Calculated properties

Crystal, Symmetry, System, Method, Volume [Å³/atom]
Ge2SiN4, #227, (111) plane strained biaxially by +2%, DFT-PBEsol, 10